Crystal; Space group; Case; Theory; Remark; Result
cubic calcium oxide; Fm-3m, no. 225; (110) face, 15.2 Å thick slab, relaxed (1×1) surface cell, cleaved between planes 1.69 Å apart, both surfaces terminated by Ca and O, Ca atom 1.52 Å below the topmost atom; r2SCAN; -; "outward relaxation relative to the bulk-terminated position 0.05 Å; lateral displacement relative to the bulk-terminated position 0.00 Å; QTAIM atomic charge 1.50 e; nearest Ca–O separation 2.256 Å"
interstitially incorporated Ge in amorphous ZrO2; -; net charge +4, mean of per-cell minimum-energy sites; r2SCAN; "this method missed its lab check; a learned potential made the glass"; separation of the germanium atom from its closest neighbor 1.76 Å
magnesium oxide; -; B on the Mg site next to N on the O site, charge +1, spin 1/2, about Cs symmetry, nucleus: Mg with 5 O at 2.04 to 2.13 Å and 1 N at 2.25 Å, 2.25 Å from the atom with the most spin, mean of 2 alike; r²SCAN on HSE06 geometries; "this charge is never the stable one; the isotropic part lacks core polarization"; "²⁵Mg isotropic hyperfine coupling constant 2.06 MHz; b(²⁵Mg) = (A∥ − a)/2 -0.58 MHz"
H in place of one Si atom 1.9 Å below the Co/Si-terminated CoSi2(110) surface; -; -; BEEF-vdW on rescaled rev-vdW-DF2 geometries; the same calculation in rev-vdW-DF2 missed its lab check on pure metals; "substitution energy of H for Si, H from gaseous ½ H2, Si returned to solid Si 1.74 eV; ΔE_seg (this site minus the equivalent site at 3.8 Å depth) -0.26 eV"
reaction Ti(CH3NCH2)(N(CH3)2)2(Cp)* → Ti(N(CH3)2)2(Cp)* + CH3NCH2* on Si-terminated TiSi(210) (axes b < c < a); -; -; optB88-vdW//rev-vdW-DF2; "the same calculation in rev-vdW-DF2 missed its lab check; the barrier may be too low, as DFT didn't follow the whole path"; forward barrier Ea,fwd, referenced to the adsorbed reactant 0.17 eV
In-Ga-O in the amorphous phase (In:Ga at. ratio 2:1); -; "Ga atom (bonded to 4 O; 3.99 Å from the defect) at an O vacancy (charge 0; the missing O was bonded to 1 In and 2 Ga; nearest metals Ga at 1.5 Å, In at 2.1 Å, Ga at 2.1 Å, In at 3.0 Å and In at 3.5 Å)"; r2SCAN; "not checked against measurements; a learned potential made the glass; with the core hole its sign may differ"; "initial-state Ga 1s core-level binding energy shift relative to the Ga average in the defect-free film 0.45 eV; initial-state contribution to the Ga 1s binding energy shift, referenced to the same atom with no defect present 0.01 eV"
interstitial H near the interface of orthorhombic HfO2(100) on amorphous SiO2; -; 4.0 Å into the orthorhombic HfO2 from interface 2, bonded to 1 O at charge +1, bonded to 3 Hf at charge -1; HSE06; "one site in one model; shallow levels aren't counted"; "stable charge state with the Fermi level at the VBM of orthorhombic HfO2 1 e; lowest-energy charge state with the Fermi level at the conduction-band minimum of orthorhombic HfO2 -1 e"
amorphous indium gallium zinc oxide with an atomic ratio of In:Ga:Zn = 1:2:1; -; "O atom (bonded to 2 Ga and 1 Zn; 3.69 Å from the defect) at interstitial H (charge +1; as a hydroxyl; nearest metals Ga at 2.5 Å, Ga at 2.5 Å, Zn at 2.9 Å, In at 3.0 Å and In at 3.9 Å)"; HSE06 on r²SCAN geometries; "such values missed their lab check; a learned potential made the glass"; ¹⁷O quadrupolar coupling constant C_Q 5.39 MHz
SiO2(101) (α-cristobalite, 4.9 single silanols/nm²); -; "reaction O-SiH2Me* + O → O-SiH2(CH2)* + OH (hydrogen abstraction by a radical; following O-H* + SiH3Me → O-SiH2Me* + H2; the grafted Si is bonded to one O of the surface), 1.63 nm² surface cell"; r²SCAN+rVV10; -; zero-point contribution to the reaction energy, with reactants and products each at infinite separation -0.15 eV
amorphous indium gallium zinc oxide with an atomic ratio of In:Ga:Zn = 3:2:1; -; "In atom (neighbours O at 2.12, 2.12, 2.19, 2.22, 2.24 and 2.49 Å; nearest metal Ga at 3.13 Å), pristine structure from quench run 3"; HSE06 ΔSCF on r²SCAN geometries; "not checked against measurements; a learned potential made the glass"; In 3d core-level shift (CLS) from the mean In binding energy in the pristine film 0.26 eV
near-interface V_Si in the HfO2/SiO2/Si(110) gate stack; -; 4.4 Å into the Si from interface 4, the lower (110) face of Si against SiO2, at a site bonded to 4 Si; r2SCAN; "one site in one model; shallow levels aren't counted; a nearby site is lower; a lower state of another sort isn't counted; a broken-symmetry spin state"; "charge state of lowest formation energy with EF at the silicon valence band edge 0.00 e; thermodynamically stable charge state for EF at the Si CBM -1 e"
In2O3 (Ia-3) with Y on 1.56% of the In sites (4.8×10²⁰ cm⁻³); -; periodic array of neutral dopants, site beside 6 O, at the undoped r2SCAN lattice, site symmetry 2, no spin-orbit coupling; LAK on r²SCAN geometries; "not checked against measurements; another form is close in energy, and other methods may prefer it"; "doped-to-undoped conduction band velocity ratio at the filling level for one electron per dopant, corrected for supercell band folding 0.99; retained spectral weight (unfolded conduction band, at the level for 1 electron/dopant) 98 %; Y character of the CB (at EF for 1 e⁻ per dopant) 0.3 %; percentage contribution of the replaced atom to the undoped conduction band, at the level it would fill to if each dopant gave one electron 0.9 %"
Al,H-codoped polar orthorhombic HfO2 (Pca2₁) with Al on 6.25% of cation sites and H on 3.12% of anion sites; -; zero stress, single Hf30Al2O62H2 SQS, homogeneous polarization switching via the tetragonal phase; LDA; "the same calculation in r2SCAN+rVV10 missed its lab check; the tetragonal structure is distorted; real films switch at far lower fields"; "ideal coercive field from the steepest point of the switching energy profile, forward 15.3 MV/cm; ideal coercive field from the steepest point of the switching energy profile, backward 11.8 MV/cm"
pristine Mo(110); -; "surface Mo atom (bonded to 10 Mo, and to Zn and C of the adsorbate; 0.1 Å above the adsorbate-free surface's top heavy atom) beside intact adsorbed ZnMe2, at a coverage of 0.89/nm²"; RPBE ΔSCF on r²SCAN+rVV10 geometries; "its lab check passed, but had no case like this; at best metastable, as a reacted form is lower"; "Mo 3d5/2 core-level binding energy relative to EF (calibrated against one experimental peak) 227.74 eV; Mo 3d5/2 binding energy shift relative to the substrate peak -0.16 eV"
(OH + H)/Si(100)-(2×1) (one pair per dimer, all OH on one side of the row, then OH → Cl at 0.8 nm⁻²); -; recoil ejection of SiCl from the surface, SiCl with 3 Si-Si bonds to the surface given a translational kick straight out along the normal, its Si starting 2.10 Å under the highest atom, in a 1.18 nm² cell at 0 K; r2SCAN; -; "⟨d(Si-Si)⟩ to the surface before the kick 2.38 Å; Si-Cl bond distance internal to the group, pre-kick 2.09 Å; net Bader charge on the group before the kick -0.13 e"
Ge(111):H (1 H per top Ge); -; "etch step (*Ge)Ge(OH)3 + H2O(g) + NH3(g) → *GeH + Ge(OH)4(g) + NH3(g) (H2O breaking the last Ge-Ge back bond, with NH3 as the proton's relay; once the site has reacted with 2 H2O), 1.25 nm² supercell"; RPBE//r²SCAN+rVV10; r2SCAN+rVV10 missed its lab check on barriers; "Ea (from the adsorbed state) 1.14 eV; transition-state energy minus the sum of the isolated reactant energies 0.70 eV; overall activation energy (maximum energy rise from any state to any later state, desorption included) 1.14 eV"
gas-phase dissociation GeCl2(NMe3) → GeCl(NMe3) + Cl; -; -; CCSD(T)//ωB97X-D3(BJ); not checked against measurements; BDE at 0 K 4.15 eV
wurtzite AlN; P63mc; C on N's site next to Si on Al's site, charge +1, spin 1/2, about Cs symmetry, nucleus: Al with 4 N at 1.88 to 1.93 Å, 4.81 Å from the atom with the most spin; PBEsol on HSE06 geometries; the isotropic part lacks core polarization; "²⁷Al Fermi contact coupling A_iso 2.65 MHz; axial part b of the aluminum-27 hyperfine interaction (A∥ = A_iso + 2b) 1.83 MHz"
the reaction TiCpCl3* + SiCl3* → TiCpCl2* + SiCl4* on Si/Ti-terminated C54-TiSi2(131) (axes a < b < c); -; -; rev-vdW-DF2; "this method missed its lab check; only an estimate, as no saddle converged; the top lies below the separated reactants or products"; E_act vs. separately adsorbed reactants 0.80 eV
cubic trimolybdenum silicide; Pm-3n, no. 223; isolated [111] wire in vacuum, 0.59 nm in diameter,, 16-atom Mo12Si4 repeat unit; RPBE on rescaled r²SCAN geometries; functionals differ widely on its moments; "highest atom-resolved magnetic moment 0.18 Bohr magnetons; minimum local magnetic moment (negative if antiparallel to the largest) -0.18 Bohr magnetons; summed site magnetic moments Σm_i per 16-atom cell 0.06 Bohr magnetons"
the gas-phase ligand exchange Ga(C2H5)(CH3)2 + Al(CH3)3 → Ga(CH3)3 + Al(C2H5)(CH3)2; -; -; ωB97M-V//ωB97X-D3(BJ); not checked against measurements; "ΔH of reaction at 298 K 3.2 kJ mol⁻¹; Gibbs free energy of reaction at 100 °C and 1 bar 3.4 kJ mol⁻¹; Gibbs free energy of reaction at 200 °C and 1 bar 3.5 kJ mol⁻¹; Gibbs free energy of reaction at 300 °C and 1 bar 3.6 kJ mol⁻¹; Gibbs free energy of reaction at 400 °C and 1 bar 3.6 kJ mol⁻¹"
4H-silicon carbide; P6_3mc, no. 186; B on the C site next to a Si vacancy defect, Si_h–C_k site pair, total magnetization 0 μ_B (q = +3) and 1 μ_B (q = +2); HSE06; "it has rearranged away from the named sites; the spin is unsure; may be a broken-symmetry spin state; one charge is never the lowest (negative U)"; "transition level ε(+3/+2) measured from the VBM 0.65 eV; transition level ε(+3/+2) measured down from the CBM 2.49 eV"
In-Ga-O in the amorphous phase (In:Ga at. ratio 3:1); -; "O atom (bonded to 4 In; 3.15 Å from the defect) at an O vacancy (charge +2; the missing O was bonded to 3 In; nearest metals In at 2.4 Å, In at 2.6 Å, In at 2.8 Å, In at 2.8 Å and Ga at 2.9 Å)"; HSE06 on r²SCAN geometries; "such values missed their lab check; a learned potential made the glass"; ¹⁷O quadrupolar coupling constant C_Q 4.19 MHz
MeOH adsorbed on β-Si3N4(10-10) with 4.5 NH2 and 4.5 NH per nm²; -; associative (non-dissociative) adsorption at 0.76 nm⁻²; r²SCAN+rVV10; -; "Q_Bader(adsorbate), net -0.05 e; adsorption-induced vacuum level shift 0.15 eV"